HSE06@PBE predicts that cubic perovskite LaAlO3 has a theoretical band gap of 5.11 eV. When LaAlO3 (amorphous) is measured, the band gap is 5.6 eV.